Simulation summary

DFT-PBE gives RbSrVO4 [Cmcm] a computed band gap E_g of 3.6 eV.
r2SCAN+rVV10 gives ThAsN [#139] (spin polarization neglected) a computed band gap E_g of 0.0 eV.
DFT (r2SCAN) gives Co2(AsO4)Cl [#11] an E_form of -1.3 eV atom⁻¹.
DFT (r2SCAN) predicts that Mn6Sn2B [#164] has a shear elastic modulus of 42 GPa and an elastic modulus of 107 GPa.
r2SCAN+rVV10 gives Si2ON2 [C2/c] a total magnetic moment per atom of 0.0 μB/atom.
r2SCAN+U predicts that Co3Sc2F15 [P2/m] has a D_calc of 2.99 g/cc and a ΔE vs. competing phases of 27 meV atom⁻¹.
r2SCAN+U gives FeAl3O6 [#148] a bulk modulus K of 245 GPa.
rev-vdW-DF2 predicts that SiH3(OH) [Cc] has a D_calc of 1.19 g/cc.
r2SCAN+rVV10 gives CaY2ThTe6 [#12] a computed band gap E_g of 1.4 eV.
DFT (r2SCAN) gives TiNbZn [#194] a computed band gap E_g of 0.0 eV.
DFT (r2SCAN) gives Ce2MnN3 [Immm] a transport spin polarization for the optimal current direction of 0.0 %, a largest altermagnetic band splitting of 0.00 eV and an average altermagnetic spin splitting of 0.000 eV.
DFT (r2SCAN) gives Sr2P2S6 [#14] an E_form of -1.3 eV atom⁻¹.
DFT (r2SCAN) gives YScCu2In [#136] a volume per atom of 19 A^3/atom.
hybrid DFT (HSE06) gives V7O15 [#1] an E_form of -2.5 eV atom⁻¹.
r2SCAN+rVV10 gives LiAuCl2 [#166] a volume per atom of 21 A^3/atom.
r2SCAN+rVV10 predicts that Ni5I2O12 [#1] has a maximum local magnetic moment of 1.63 μB, a spontaneous magnetization of 0.35 T and an energy gain of the FM state over the most stable alternative spin configuration of -14 meV per magnetic atom.
hybrid DFT (HSE06) predicts that strontium bromide (SrBr2) [#58] has a computed min. direct gap of 5.77 eV.
r2SCAN+U predicts that Cs3CoFeO5 [#36] has a D_calc of 4.61 g/cc and a ΔE vs. competing phases of 39 meV atom⁻¹.
r2SCAN+rVV10 gives cesium hexafluoroarsenate (CsAsF6) [#148] a D_calc of 4.16 g/cc, a ΔE vs. competing phases of -294 meV atom⁻¹ and a cohesive energy of 3.85 eV atom⁻¹.
DFT (r2SCAN) gives LaAuGa [#194] (spin polarization neglected) an E_form of -0.9 eV atom⁻¹.
DFT (r2SCAN) predicts that CaHg(CO3)2 [#148] has an E_form of -1.7 eV atom⁻¹.
r2SCAN+D3 with independent particles and HSE06's gap, at 589 nm predicts that NaSb4F13 [#1] (gap: HSE06, wavelength: 589, thickness: 500) has a real part of the refractive index at 589 nm (provided the direct gap exceeds the photon energy) of 1.67 and an optical birefringence at λ = 589 nm (provided ħω is below the direct bandgap) of 0.075.
DFT-PBE predicts that CsTl4I5 [#63] has a computed band gap E_g of 2.5 eV.
DFT (r2SCAN) gives α-chromium oxyhydroxide [#160] a computed min. direct gap of 2.92 eV.